{"compound": "Mg4CdGeS4Te2", "space_group": "Cm, monoclinic", "method": "BEEF-vdW", "remark": "doubtful: it includes the strain energy of another functional's geometry", "Mg2CdS2Te–Mg2GeS2Te mixing energy (P3m1 endmembers as reference) [meV/atom]": -8.371}